Simulation summary

At the r2SCAN with HSE06's shift level, amorphous Sb26Te58Se16 (remark: a learned potential made the glass; this method failed a lab check: Tauc gap, between like materials) shows a calculated Tauc band gap of 0.600 eV.
At the r2SCAN with HSE06's shift level, glassy SiAlOxNy (Si:Al = 61:39, O:N = 53:47) (remark: a learned potential made the glass) shows a calculated Tauc band gap of 5.260 eV and a RI at 633 nm of 1.794.